DFT results

low-density a-InGaZnO4 (ρ = 5.24 g/cm³), In atom (bonded to 4 O at 2.04 to 2.09 Å), defect-free, quenched sample 3 by HSE06 on r2SCAN geometries (remark: such values missed their lab check, which had only other elements; a learned potential made the glass) => ¹¹⁵In quadrupolar coupling constant C_Q 233 MHz